Calculated properties

Within RPBE//rev-vdW-DF2, Ru(CO)4(ads) on RuAl(100) (Al-term., 1.9 CH3CH(CH2)CH3/nm² preadsorbed) (simulation cell of 1.07 nm² in the surface plane) (remark: the same calculation in rev-vdW-DF2 missed its lab check on clean surfaces; an adsorbed state may be short-lived; it may split as it lands) is found to have an adsorption energy E_ads (negative = bound) of -1.13 eV and an adsorption energy relative to that on the clean surface (positive = destabilized) of 0.84 eV.